According to r²SCAN+rVV10, BaCaI$_{4}$ in #13 has a density of 4.37 g/cm^3, a signed distance to the hull of all other phases (positive above) of 41 meV per atom and an E$_{coh}$ of 3.64 eV/atom.
At the r²SCAN+U level, manganese aluminate spinel in #227 shows a calculated derivative of the energy gap with respect to ln V of -4.20 eV, a hydrostatic pressure coefficient of E$_{g}$ of 21.1 meV per GPa, a calculated dE_g^dir/d ln V of -4.20 eV and a magnetic moment increase Δμ/μ under 1% tensile volumetric strain of 0.04 %.
At the r²SCAN+rVV10 level, the Sc$_{4}$TeS$_{2}$ (001) surface in #63 shows a surface energy γ of 1.08 J/m2.
At the DFT (r2SCAN) level, Sr$_{2}$CeMnO$_{6}$ in #14 shows an average volume per atom of 13.4 Å^3/atom.
According to DFT (r2SCAN), GdPaAs$_{2}$ in #123 has a modulus of elasticity in shear of 56 GPa and an elastic modulus (E) of 141 GPa.
According to derived from HSE06, and from the study of doping limits (r²SCAN, against HSE06's band edges), Zn$_{2}$Si$_{2}$As$_{3}$P in #5 has a width of the Fermi-level window between the doping limits of 1.76 eV.
At the DFT (r2SCAN) level, Li$_{3}$AlSiO$_{5}$ in #33 shows a magnetization M of 0.00 μ_B/atom.
According to DFT (r2SCAN), Cd$_{4}$SiS$_{6}$ in #9 has a bulk modulus of 42 GPa.
At the r²SCAN+rVV10 level, the (001) facet of MnOCl (manganese(III) oxychloride) in #11 shows an ionization potential of 7.17 eV.
According to r²SCAN+rVV10, CaTeO$_{3}$ (calcium tellurite) in #62 has a ΔH$_{f}$ of -2.16 eV/atom. Experimentally, CaTeO3 (phase not stated) has a formation enthalpy of -1123 kJ/mol, or -2.328 eV/atom.
According to DFT (r2SCAN), the (110) surface of Mg17Al11Pb in Cm has an adsorption energy of intact NH$_{3}$ (r²SCAN) of -0.91 eV.
According to DFT (r2SCAN), CaPdBi$_{2}$ in #129 has a magnetization M of 0.00 μ_B/atom.